Calculated properties

| Formula | Symmetry | System | Theory | Remark | Density of states within about 0.4 eV of the Fermi energy [states/eV per atom] | Electron spin polarization in an energy window around EF [%] | net magnetic moment of the simulation cell (spin only) [μ_B] | max. atomic spin moment ms [μ_B] |
|---|---|---|---|---|---|---|---|---|
| CuCoCr4S8 | F-43m | neutral Cu interstitial, 28-atom cell | PBEsol | doubtful | 0.388 | 62.14 | 17.05 | 2.507 |